{"compound": "P-4m2 CdZnTe2(100) [zincblende (110)] on Fm-3m CaF2(110)", "method": "r2SCAN+rVV10", "work of separation [J m⁻²]": 0.27, "d_min (film–substrate) [angstrom]": 2.24, "interfacial dipole [eV]": 1.14}
{"compound": "Si0.75Ge0.25/Ge on Si0.25Ge0.75(001)", "method": "HSE06+SOC", "CBM of the second layer relative to the first layer [eV]": 0.531, "VBM of the first layer relative to the second layer [eV]": -0.531, "calculated band gap of the first layer [eV]": 0.704, "calculated band gap of the second layer [eV]": 0.704}